Crystal & Space group & System & Theory & Result \\
\hline
BaLiAgGa intermetallic & No. 10 & 1 + 1 superlattice & r²SCAN & calculated energy gap 0.00 eV \\
Eu₂HFCl₂ & No. 11 & 2 + 2 superlattice & r²SCAN & net spin moment 2.33 μ_B/atom \\
Cu₃Sn intermetallic & No. 139 & - & r²SCAN & electronic DOS in a window of about ±0.4 eV centered on the Fermi energy 0.238 states/eV per atom \\
Ru₂NiPt₈Au intermetallic & No. 25 & 1 + 1 superlattice & PBEsol & heat of formation 0.09 eV atom⁻¹ \\